DFT results

Ho3 Sn3 Zr2 (#193) by r2SCAN (remark: 4f moments left out) → net magnetic moment 0.00 μB per atom
Ti1 W2 (#69) by r2SCAN (remark: the magnetic order is undecided) → net magnetic moment 0.00 μB per atom
Bi6 O12 Te1 (#148) by r2SCAN+rVV10 → net magnetic moment 0.00 μB per atom
BaSr4O5 (C2/m) by PBE0 → net magnetic moment 0.00 μB per atom
Er2Cu2In (P4/mbm) by r2SCAN (remark: 4f moments left out) → net magnetic moment 0.00 μB per atom
La3ScS6 (Pnnm) by HSE06 → net magnetic moment 0.00 μB per atom
Cu2 Ga1 Na3 O6 (#12) by r2SCAN → net magnetic moment 0.00 μB per atom
Li2 Mg1 Si1 Te4 (#121) by HSE06 → net magnetic moment 0.00 μB per atom
B2 Ca1 O6 Ti1 (#148) by r2SCAN → net magnetic moment 0.00 μB per atom
La2 Sn1 Te1 (#15) by r2SCAN → net magnetic moment 0.00 μB per atom
UOsGa3 (Pnma) by r2SCAN → net magnetic moment 0.00 μB per atom
Al1 Si2 Y2 (#71) by r2SCAN → net magnetic moment 0.00 μB per atom
akimotoite (MgSiO₃) by r2SCAN → net magnetic moment 0.00 μB per atom
Cs3 O4 Os1 (#139) by r2SCAN (remark: the magnetic order is undecided) → net magnetic moment 0.00 μB per atom
Ir3 Lu2 Si5 (#72) by r2SCAN → net magnetic moment 0.00 μB per atom
3R-CuInO₂ by r2SCAN → net magnetic moment 0.00 μB per atom
Al3 Ir1 Sc3 Si2 (#189) by PBEsol → net magnetic moment 0.00 μB per atom
Pt3 S8 Ta2 (#55) by r2SCAN+rVV10 → net magnetic moment 0.00 μB per atom
H3 O2 (#15) by r2SCAN+rVV10 → net magnetic moment 0.00 μB per atom
BaIn2Bi (Cmcm) by LDA → net magnetic moment 0.00 μB per atom
ZnFe2(AsO4)2(OH)2 (P21/c) by r2SCAN+U → net magnetic moment 0.00 μB per atom
Au3 Ta1 (#221) by r2SCAN → net magnetic moment 0.00 μB per atom
O3 Sr1 Zr1 (#62) by r2SCAN+rVV10 → net magnetic moment 0.00 μB per atom
Pd1 Th1 Y2 (#62) by r2SCAN → net magnetic moment 0.00 μB per atom
Rh2 Si1 Zr1 (#62) by r2SCAN → net magnetic moment 0.00 μB per atom
Al2 S6 Zn3 (#146) by r2SCAN → net magnetic moment 0.00 μB per atom
Ca3 Ir2 O9 (#167) by r2SCAN → net magnetic moment 0.00 μB per atom
gamma-Ag2WO4 (Fd-3m) by HSE06 → net magnetic moment 0.00 μB per atom
BaO3 (P-421m) by r2SCAN → net magnetic moment 0.00 μB per atom
C15 TiCo₂ (#227) by r2SCAN → net magnetic moment 0.69 μB per atom
Ga6 Li1 Ti1 (#123) by r2SCAN → net magnetic moment 0.00 μB per atom
As1 Ce1 (#225) by r2SCAN (remark: the magnetic order is undecided) → net magnetic moment 0.00 μB per atom